V-Al compound V8Al (C2/m)
functional: PBEsol
atomic volume: 13.2 Å^3/atom